When Cu2CoIrS4 (space group Pm) is calculated with r2SCAN, the mean distance from Co to its 6 nearest neighbours is 2.286 Å.